Simulation summary

[DFT (PBE)] zinc-blende CdTe (F-43m), -0.5% uniaxial strain along [001]: computed bandgap = 0.63 eV [experiment: unstrained CdTe (zincblende, F-43m): band gap = 1.4 eV]
[DFT (PBEsol)] MnPtGa (#194), uniaxial strain ∥ [1-100]: +0.5%: computed bandgap = 0.00 eV
[GLLB-SC] zinc-blende ZnS (F-43m): computed bandgap = 3.45 eV [experiment: band gap = 3.68 eV (zincblende, 300 K)]
[GW (G0W0@PBE)] rock-salt BaSe (Fm-3m): computed bandgap = 3.16 eV [experiment: band gap = 3.7 eV]
[DFT (PBEsol)] Sn3PbTe4 (Pm-3m): computed bandgap = 0.00 eV
[HSE06 hybrid DFT] Ba2YPaO6 (Fm-3m): computed bandgap = 5.54 eV
[HSE06@PBE] CaCd2As2 (#164), -1.5% isotropic strain within the (0001) plane: computed bandgap = 0.85 eV
[DFT (PBEsol)] LaY3O6 (#146): computed bandgap = 4.16 eV
[DFT (PBE)] Pb2TiHfO6 (P4/mmm): computed bandgap = 1.57 eV
[DFT (PBEsol)] LaPb2TaO6 (#148), shear strain of +3.6% between the [11-20] and [0001] directions: computed bandgap = 2.61 eV
[DFT (PBEsol)] silicon dioxide (#15), uniaxial strain ∥ [001]: -1.6%: computed bandgap = 5.70 eV [experiment: unstrained SiO2 (amorphous, fused silica): band gap = 9.0 eV (298 K)]
[DFT (PBEsol)] rutile germanium oxide: computed bandgap = 1.56 eV [experiment: band gap = 4.68 eV (rutile)]
[DFT (PBE)] NiCdCuAl (F-43m): computed bandgap = 0.00 eV
[HSE06 hybrid DFT] HfSnSeS3, sheet, uniaxially strained in-plane by -1.6%, normal to a shortest lattice vector: computed bandgap = 0.95 eV
[DFT (PBE)] HfNb4VN6 (#156): computed bandgap = 0.00 eV
[HSE06@PBE] SnHf3O8 (P3m1), -2% biaxial strain in the (10-10) plane: computed bandgap = 5.56 eV